compound & space group & case & theory & result & observed \\
\hline
tetragonal Al$_2$GeS & I-42d, #122 & temperature: 300, grain: 20 & r2SCAN+rVV10 & lattice thermal conductivity κ$_L$ in the c direction at 300 K from the phonon BTE with the r2SCAN functional 17.98 W/(m K) & - \\
monoclinic Ti$_2$Nb$_2$C$_3$(101) surface & C2/m, #12 & - & r2SCAN & γ$_{surf}$ 2.20 J/m² & - \\
Pr4CoNi & Pmc21 & - & r2SCAN & modulus of elasticity in shear 17 GPa; tensile modulus 46 GPa & - \\
rhombohedral Y$_3$InO$_6$ & R-3, #148 & - & HSE06 & total magnetic moment per atom 0.00 μB per atom & - \\
NiWO4 & P2/c & - & HSE06 & total (electronic + ionic) dielectric constant 14.8 & static permittivity = 19.7 (298 K, epsilon33 component, 5-500 kHz) \\
rhombohedral BaLaMgRuO$_6$ & R3, #146 & - & HSE06 & computed min. direct gap 2.54 eV & - \\
orthorhombic Zn$_4$SeS$_3$ & Pmn2$_1$, #31 & - & HSEsol & high-frequency relative permittivity 5.44; lowest zone-centre optical mode frequency 63 cm⁻¹; highest zone-centre phonon wavenumber with the longitudinal-optical (LO) correction 349 cm⁻¹ & - \\
tetragonal RbLa$_2$Ti$_2$NbO$_{10}$ & P4mm, #99 & - & r2SCAN & modulus of elasticity in shear 25 GPa; tensile modulus 70 GPa & - \\